Calculated properties

| Crystal | Method | Remark | Result |
|---|---|---|---|
| amorphous Hf$_{0.62}$La$_{0.38}$O$_{1.272}$N$_{0.359}$ | r2SCAN+rVV10 | a learned potential made the glass | volumetric mass density 8.307 g cm⁻³; modulus of elasticity 113 GPa; ⟨CN_cation⟩ 6.28; avg. bond length 2.281 Å; formation energy per atom -3.26 eV/atom |
| amorphous Fe$_{77}$Co$_{10}$B$_{13}$ (at.%) | DFT-r2SCAN | a learned potential made the glass | volumetric mass density 7.554 g cm⁻³; mean coordination number (MCN) 12.4; avg. bond length 2.511 Å; formation energy per atom 0.0597 eV/atom |
| amorphous Si79Al13B8 oxide | r2SCAN+rVV10 | a learned potential made the glass | volumetric mass density 2.251 g cm⁻³; modulus of elasticity 65.0 GPa; ⟨CN_cation⟩ 3.91; avg. bond length 1.618 Å; formation energy per atom -2.94 eV/atom |
| amorphous Ge$_{10}$Te$_{40}$S$_{50}$ (at.%) | r2SCAN+rVV10 | a learned potential made the glass | volumetric mass density 4.086 g cm⁻³; modulus of elasticity 16.6 GPa; mean coordination number (MCN) 2.32; avg. bond length 2.434 Å; formation energy per atom 0.00768 eV/atom |
| amorphous (Al$_2$O$_3$)$_{0.714}$(La$_2$O$_3$)$_{0.19}$(SiO$_2$)$_{0.095}$ | a learned potential | - | volumetric mass density 3.745 g cm⁻³; atomic number density 77.14 atoms/nm³; ⟨CN_cation⟩ 4.868 |
| amorphous Fe39Ni28B27Co6 | DFT-r2SCAN | a learned potential made the glass | volumetric mass density 7.626 g cm⁻³; mean coordination number (MCN) 12.0; avg. bond length 2.391 Å; formation energy per atom -0.0469 eV/atom |
| amorphous Ge$_{50}$Si$_8$P$_{11}$S$_{31}$ (at.%) | r2SCAN+rVV10 | a learned potential made the glass | volumetric mass density 3.758 g cm⁻³; modulus of elasticity 51.1 GPa; mean coordination number (MCN) 3.27; avg. bond length 2.369 Å; formation energy per atom -0.108 eV/atom |
| amorphous (SiO$_2$)$_{0.684}$(Al$_2$O$_3$)$_{0.191}$(P$_2$O$_5$)$_{0.125}$ | r2SCAN+rVV10 | a learned potential made the glass | volumetric mass density 2.404 g cm⁻³; modulus of elasticity 70.0 GPa; ⟨CN_cation⟩ 4.05; avg. bond length 1.649 Å; formation energy per atom -2.88 eV/atom |
| amorphous Ga$_7$Ge$_9$Sb$_{22}$S$_{62}$ (at.%) | a learned potential | - | volumetric mass density 3.576 g cm⁻³; atomic number density 37.08 atoms/nm³; average CN 2.622 |
| amorphous P9Se51Te40 | r2SCAN+rVV10 | a learned potential made the glass | volumetric mass density 4.845 g cm⁻³; modulus of elasticity 16.6 GPa; mean coordination number (MCN) 2.20; avg. bond length 2.527 Å; formation energy per atom 0.0785 eV/atom |
| amorphous (SiO$_2$)$_{0.802}$(B$_2$O$_3$)$_{0.114}$(Al$_2$O$_3$)$_{0.084}$ | r2SCAN+rVV10 | a learned potential made the glass | volumetric mass density 2.163 g cm⁻³; modulus of elasticity 58.2 GPa; ⟨CN_cation⟩ 3.80; avg. bond length 1.599 Å; formation energy per atom -2.90 eV/atom |
| amorphous (HfO$_2$)$_{0.5}$(TiO$_2$)$_{0.38}$(ZrO$_2$)$_{0.12}$ | r2SCAN+rVV10 | a learned potential made the glass | volumetric mass density 7.040 g cm⁻³; modulus of elasticity 137 GPa; ⟨CN_cation⟩ 6.24; avg. bond length 2.058 Å; formation energy per atom -3.55 eV/atom |
| amorphous Si$_{0.71}$Zr$_{0.17}$Ba$_{0.12}$O$_{0.752}$N$_{0.752}$ | r2SCAN+rVV10 | a learned potential made the glass | volumetric mass density 3.726 g cm⁻³; modulus of elasticity 126 GPa; ⟨CN_cation⟩ 4.76; avg. bond length 2.025 Å; formation energy per atom -2.15 eV/atom |
| amorphous Zr60Si40 oxide | r2SCAN+rVV10 | a learned potential made the glass | volumetric mass density 4.068 g cm⁻³; modulus of elasticity 100 GPa; ⟨CN_cation⟩ 5.27; avg. bond length 1.968 Å; formation energy per atom -3.34 eV/atom |
| amorphous (ZrO$_2$)$_{0.667}$(Bi$_2$O$_3$)$_{0.233}$(Nb$_2$O$_5$)$_{0.1}$ | r2SCAN+rVV10 | a learned potential made the glass | volumetric mass density 6.398 g cm⁻³; modulus of elasticity 82.0 GPa; ⟨CN_cation⟩ 5.91; avg. bond length 2.163 Å; formation energy per atom -2.80 eV/atom |
| amorphous (HfO$_2$)$_{0.6}$(TiO$_2$)$_{0.4}$ | r2SCAN+rVV10 | a learned potential made the glass | volumetric mass density 7.339 g cm⁻³; modulus of elasticity 138 GPa; ⟨CN_cation⟩ 6.11; avg. bond length 2.041 Å; formation energy per atom -3.56 eV/atom |